Calculated properties

Within r2SCAN+rVV10 on rescaled r2SCAN geometries, a nitrogen interstitial in cubic niobium in Im-3m (at 1 bar N2, assuming no compound formation) (remark: the same calculation in r2SCAN missed its lab check on heats of solution; beyond the dilute limit, so only a formal value) is found to have a base-10 logarithm of the solid solubility of nitrogen at 100 °C in atoms per matrix atom of 36.2, a base-10 logarithm of the solid solubility of nitrogen at 400 °C in atoms per matrix atom of 18.3 and a base-10 logarithm of the solid solubility of nitrogen at 800 °C in atoms per matrix atom of 10.1.